formula  symmetry  theory  first-step weight loss due to O2 release [%]
O5 Sn2 Zn1  Cmcm  DFT-r2SCAN  16.7
inverse spinel magnesium orthostannate  Imma  DFT-r2SCAN  13.8
B2 Bi1 O6 Y1  R-3  DFT-r2SCAN  2.3